compound	system	method	remark	a_iso(¹⁹F) [MHz]	anisotropic hf coupling A_aniso of ¹⁹F (A∥ = A_iso + 2A_aniso) [MHz]
gallium nitride (GaN)	F–Mn defect pair (F_i–Mn_Ga), charge 0, spin 3/2, about Cs symmetry, nucleus: F with 1 Mn at 1.82 Å and 2 Ga at 2.04 Å, part of the defect, 1.82 Å from the atom with the most spin	r²SCAN on HSE06 geometries	in a test radical the isotropic part was over 25% off the all-electron value	16.6	-7.80